Calculated properties

Task: estimate the DFT (PBEsol) result for Cd3ZnSSe3 (Cm) (+2% biaxial strain in the (001) plane).
Answer: lattice constant a 15.82 Å, lattice parameter b 4.234 Å, lattice constant c 7.153 Å, mass per unit volume 5.319 g/cm3, nearest-neighbor distance averaged over all atoms 2.522 Å and shortest center-to-vertex distance in the Zn coordination polyhedron 2.454 Å

Task: estimate the DFT (PBEsol) result for chalcopyrite GaCuSe₂ (+0.5% uniaxial strain along [001]).
Answer: lattice constant a 5.559 Å, lattice constant c 11.13 Å, mass per unit volume 5.623 g/cm3, nearest-neighbor distance averaged over all atoms 2.395 Å, shortest center-to-vertex distance in the Ga coordination polyhedron 2.435 Å and longest Ga–neighbour distance in the first coordination sphere 2.435 Å
Experimentally, unstrained GaCuSe2 (chalcopyrite, I-42d) has a = 5.604, c = 11.089 Å and a density of 5.57 g/cm³ (X-ray density, X-ray diffraction).

Task: estimate the DFT (PBE) result for HfPbO₂S (P4/mmm) (at 6 GPa).
Answer: lattice constant a 4.082 Å, lattice constant c 5.065 Å, mass per unit volume 8.852 g/cm3, nearest-neighbor distance averaged over all atoms 2.308 Å, shortest center-to-vertex distance in the Hf coordination polyhedron 2.041 Å and longest Hf–neighbour distance in the first coordination sphere 2.041 Å

Q: What does r2SCAN meta-GGA give for KBiZr2O6 (Fm-3m)?
A: The lattice constant a is 8.270 Å, the mass per unit volume is 6.182 g/cm3 and the nearest-neighbor distance averaged over all atoms is 2.239 Å.

Q: What does DFT (PBE) give for Ru2IrNiSi8 (R3m) (at 10 GPa)?
A: The lattice constant a is 3.781 Å, the lattice constant c is 40.81 Å, the mass per unit volume is 6.681 g/cm3, the nearest-neighbor distance averaged over all atoms is 2.369 Å, the shortest center-to-vertex distance in the Ir coordination polyhedron is 2.384 Å and the longest Ir–neighbour distance in the first coordination sphere is 2.500 Å.

Q: What does r2SCAN meta-GGA give for Ru₄Nb₂TaTi (Amm2) (at 6 GPa)?
A: The lattice constant a is 4.303 Å, the lattice parameter b is 6.538 Å, the lattice constant c is 8.595 Å, the mass per unit volume is 11.25 g/cm3, the nearest-neighbor distance averaged over all atoms is 2.655 Å and the shortest center-to-vertex distance in the Ta coordination polyhedron is 2.657 Å.

Task: estimate the DFT (PBEsol) result for Sn₂NiCu₃Ag₂ (Pm).
Answer: lattice constant a 5.048 Å, lattice parameter b 4.359 Å, lattice constant c 5.486 Å, mass per unit volume 9.664 g/cm3, nearest-neighbor distance averaged over all atoms 2.637 Å and cell angle beta (conventional cell) 90.57 °

Q: What does DFT (PBE) give for ordered Cd₀.₅Zn₀.₅PtF₆ (P1̄) (-3% biaxial strain in the (001) plane)?
A: The lattice constant a is 5.046 Å, the lattice parameter b is 5.425 Å, the lattice constant c is 9.452 Å, the mass per unit volume is 5.998 g/cm3, the nearest-neighbor distance averaged over all atoms is 1.987 Å and the shortest center-to-vertex distance in the Cd coordination polyhedron is 2.250 Å.